First-principles data

intermetallic Sc$_{8}$RuCu$_{2}$(110) (C2/m), film 13.4 angstroms in thickness by r2SCAN+SOC => workfunction 3.2 eV
Ta3WMn2, (101) film, about 12 Å thick ({310} on the underlying cubic axes), with Cr for the outermost Mn by HSE06 hybrid DFT (remark: doubtful: the result may owe much to the strain of another method's geometry) => workfunction 4.1 eV
intermetallic Fe$_{3}$Pt(0001) (R$\bar{3}$m), film 5.2 angstroms in thickness by DFT (PBEsol) => workfunction 4.6 eV
Hf2Al (I4/mcm), (100) surface, 6.8 Å film by r2SCAN+rVV10+SOC => workfunction 3.5 eV
VNi2Zn (P4/mmm), (110) surface, 3.6 Å film by DFT-LDA => workfunction 4.7 eV
intermetallic PdSn(10$\bar{1}$0) (P6$_{3}$/mmc), film 3.5 angstroms in thickness by r2SCAN meta-GGA => workfunction 4.5 eV
BaMgAg (P4/nmm), (100) surface, 4.7 Å film by r2SCAN meta-GGA => workfunction 2.2 eV
intermetallic FePd$_{3}$Cu(001) (Cmcm), film 7.7 angstroms in thickness by vdW-DF-C09 => workfunction 4.8 eV
Y6Rh5Pd (Cmmm), (010) surface, 7.2 Å film by vdW-DF3-opt2 => workfunction 3.8 eV
intermetallic CaZnGa$_{3}$(100) (I4mm), film 4.1 angstroms in thickness by HSEsol => workfunction 4.1 eV
La2NiGa6 (Fm-3m), (110) surface, 6.2 Å film by r2SCAN meta-GGA => workfunction 3.8 eV
intermetallic CoAuSn$_{4}$(10$\bar{1}$0) (R$\bar{3}$m), film 7.7 angstroms in thickness by DFT (PBEsol) => workfunction 4.4 eV
intermetallic Pt$_{2}$AgZn$_{2}$(101) (P4/mbm), film 10.5 angstroms in thickness by rev-vdW-DF2 => workfunction 4.8 eV
intermetallic BaAgZn$_{2}$(11$\bar{2}$0) (R$\bar{3}$m), film 4.5 angstroms in thickness by r2SCAN+SOC => workfunction 2.9 eV
intermetallic YTiIr$_{2}$Al(100) (I$\bar{4}$m2), film 6.0 angstroms in thickness by r2SCAN+SOC => workfunction 3.9 eV
titanium selenide (Ti$_{2}$Se) (C2/m), (001) surface, film 9.1 angstroms in thickness by r2SCAN+SOC => workfunction 3.4 eV
TiV2Ru (F-43m), (110) surface, 8.5 Å film by r2SCAN meta-GGA => workfunction 4.5 eV
intermetallic Nb$_{5}$V(010) (C2/m), film 13.6 angstroms in thickness by DFT (PBEsol) => workfunction 4.6 eV
intermetallic AuCu$_{2}$Sn$_{4}$, (0001) slab, ca. 9 Å thick, in the ordered crystal's own setting, outermost Sn sites occupied by In by HSE06 hybrid DFT (remark: doubtful) => workfunction 3.8 eV
intermetallic La$_{2}$PtAl(11$\bar{2}$0) (R3m), film 11.3 angstroms in thickness by optPBE-vdW => workfunction 3.4 eV
intermetallic La$_{3}$AuAg$_{3}$(100) (Imm2), film 9.3 angstroms in thickness by r2SCAN+SOC => workfunction 3.1 eV
Ag2CrBr6 (R-3), sheet, 2 layers by r2SCAN+rVV10 => workfunction 6.5 eV
intermetallic V$_{8}$Cr(101) (I4/mmm), film 5.6 angstroms in thickness by DFT-LDA => workfunction 4.1 eV
calcium ruthenium cobalt silicide (CaRuCoSi$_{2}$) (I$\bar{4}$m2), (100) surface, film 10.0 angstroms in thickness by r2SCAN meta-GGA => workfunction 4.2 eV